Computed values

At the RPBE on rescaled r²SCAN geometries level, the V_Al–N complex in Al3Sc (Pm-3m) (remark: not checked against measurements) shows a base-10 logarithm of the number of vacancies per host atom needed to bind half of the nitrogen atoms at 100 °C of -9.4, a base-10 logarithm of the number of vacancies per host atom needed to bind half of the nitrogen atoms at 400 °C of -5.5 and a base-10 logarithm of the number of vacancies per host atom needed to bind half of the nitrogen atoms at 800 °C of -3.7.

At the RPBE on rescaled r²SCAN geometries level, N trapped at a vacancy of Al in Ru2Al3 (I4/mmm) (the lowest of the inequivalent Al sites) (remark: not checked against measurements) shows a base-10 logarithm of the number of vacancies per host atom needed to bind half of the nitrogen atoms at 100 °C of -10.2, a base-10 logarithm of the number of vacancies per host atom needed to bind half of the nitrogen atoms at 400 °C of -5.9 and a base-10 logarithm of the number of vacancies per host atom needed to bind half of the nitrogen atoms at 800 °C of -3.9.

According to r²SCAN+rVV10 on rescaled r²SCAN geometries, N bound to a monovacancy in Cu (Fm-3m) (remark: not checked against measurements) has a base-10 logarithm of the number of vacancies per host atom needed to bind half of the nitrogen atoms at 100 °C of -6.4, a base-10 logarithm of the number of vacancies per host atom needed to bind half of the nitrogen atoms at 400 °C of -3.9 and a base-10 logarithm of the number of vacancies per host atom needed to bind half of the nitrogen atoms at 800 °C of -2.8.

According to r2SCAN, the V_Al–N complex in RhAl (Pm-3m) (remark: not checked against measurements) has a base-10 logarithm of the number of vacancies per host atom needed to bind half of the nitrogen atoms at 100 °C of -2.9, a base-10 logarithm of the number of vacancies per host atom needed to bind half of the nitrogen atoms at 400 °C of -1.9 and a base-10 logarithm of the number of vacancies per host atom needed to bind half of the nitrogen atoms at 800 °C of -1.5.